[GGA-PBEsol] ScPt₂Zn in I4/mmm: ρ × λ (directional average) = 13.31 10⁻¹⁶ Ω m², (ρλ)_ab = 31.02 10⁻¹⁶ Ω m², ρ_0 × λ (∥ c) = 6.218 10⁻¹⁶ Ω m², Poisson's ratio (Voigt–Reuss–Hill average) = 0.325, aggregate compressional wave velocity V_P = 4.487 km s⁻¹, S-wave velocity of the polycrystalline material = 2.283 km s⁻¹